First-principles data

compound & space group & method & result \\
\hline
Mg2TeS & P3m1 & GW (G0W0 from r2SCAN) & calculated min. direct gap 3.33 eV; quasiparticle renormalization factor Z at the VBM 0.80; quasiparticle weight at the conduction band minimum 0.82; bandgap calculated with spin–orbit coupling (SOC) 3.06 eV; calculated smallest direct gap including spin–orbit coupling (SOC) 3.06 eV \\
LaCu$_4$Sb$_3$ & P4/mmm, No. 123 & r2SCAN meta-GGA & 5s orbital population per Sb atom (occupied states) 1.6; band center ε_5s − E$_F$ of occupied Sb states -10.43 eV; 5p orbital population per Sb atom (occupied states) 3.9; band center ε_5p − E$_F$ of occupied Sb states -4.00 eV \\
Ba$_2$Be$_2$UO$_6$ & R$\bar{3}$m, No. 166 & r2SCAN+U & 5p orbital population per Ba atom (occupied states) 5.9; occupied Ba 5p band center relative to the valence band maximum -13.56 eV; 6d orbital population per U atom (occupied states) 1.5; occupied U 6d band center relative to the valence band maximum -5.22 eV; 5f orbital population per U atom (occupied states) 2.8; occupied U 5f band center relative to the valence band maximum -1.34 eV \\
C$_{12}$H$_{14}$N$_4$O$_6$ & P$\bar{1}$, No. 2 & r2SCAN + spin-orbit coupling & valence-band spin splitting 0.00 meV; valence-band spin-splitting coefficient α 0.00 eV Å; conduction band spin-splitting energy 0.00 meV; conduction-band spin-splitting constant α 0.00 eV Å \\
Ba$_8$SrIn$_4$N & I4/m, No. 87 & r2SCAN meta-GGA & stiffness matrix element C$_{16}$ 0.5 GPa \\
BaSr$_3$Bi$_2$O & I4mm, No. 107 & r2SCAN+rVV10 & hull distance 0.0 meV/atom; energy of cohesion 4.05 eV per atom; mass per unit volume 6.07 g cm⁻³; formation energy with SOC -1.745 eV per atom \\
RbAlTiO$_4$ & Pna2$_1$, No. 33 & r2SCAN meta-GGA & energy separation between the two highest valence bands 0.00 eV \\
CoV3O8 & P1 & r2SCAN+U shifted to the HSE06 gap & long-wavelength limit of the optical refractive index n$_∞$ 2.49; clamped-ion dielectric permittivity ε(∞) 6.18; n at 589 nm 2.82; Δn (long-wavelength limit) 0.329; 589 nm birefringence 0.499; absorption threshold for vertical transitions at α = 1 μm⁻¹ 2.18 eV \\
Dy$_3$Rh$_3$Ga$_8$ & Immm, No. 71 & r2SCAN meta-GGA & interband ε$_2$ at 0.5 eV 51; interband ε$_2$ at 0.75 eV 44; interband ε$_2$ at 1 eV 36; interband ε$_2$ at 1.25 eV 25; interband ε$_2$ at 1.5 eV 22; interband ε$_2$ at 2 eV 21 \\
Sc$_2$Ni$_6$Ga & C2/m, No. 12 & r2SCAN meta-GGA & width of the hyperbolic frequency range 0.00 eV; average interband dielectric loss factor ε″ over the 800–2500 nm band 51 \\
LuPo & Fm$\bar{3}$m, No. 225 & r2SCAN+rVV10 & optical reflectivity R at 450 nm 17 %; optical reflectivity R at 550 nm 45 %; optical reflectivity R at 633 nm 52 %; optical reflectivity R at 650 nm 52 % \\
LiIn$_2$AsSe$_2$ & I$\bar{4}$m2, No. 119 & r2SCAN+rVV10 & magnitude of C$_Q$(In) 60.3 MHz; maximum indium nuclear quadrupole resonance (NQR) frequency 9.32 MHz; EFG tensor eigenvalue V$_{zz}$ for As 1.03 ×10²¹ V/m²; EFG asymmetry parameter η at the As site 0.00; magnitude of C$_Q$(As) 7.76 MHz; maximum arsenic nuclear quadrupole resonance (NQR) frequency 3.88 MHz \\
CsEuHgTe$_3$ & Cmcm, No. 63 & HSE06 hybrid DFT & calculated band gap E$_g$ 0.00 eV \\
Ce$_3$SiN$_5$ & I4/mcm, No. 140 & r2SCAN meta-GGA & net magnetization 0.11 μB/atom \\
AlB$_{12}$H$_{12}$ & P$\bar{1}$, No. 2 & r2SCAN+rVV10 & electron effective mass at 14° from [101] 3.2 m_0; electron effective mass at 20° from [10$\bar{1}$] 11 m_0; electron effective mass at 14° from the normal to the ac plane 27 m_0 \\
CoIr$_2$Pd & R$\bar{3}$m, No. 166 & r2SCAN meta-GGA & ħω_p 6.01 eV; root-mean-square Fermi velocity 3.88 ×10⁵ m/s; ρ·λ 6.54 ×10⁻¹⁶ Ω m²; plasma frequency along the direction where it is lowest 3.63 eV; plasma frequency along the direction where it is highest 6.90 eV; electrical resistivity times electron mean free path (ρ·λ) for transport along the best axis 5.39 ×10⁻¹⁶ Ω m² \\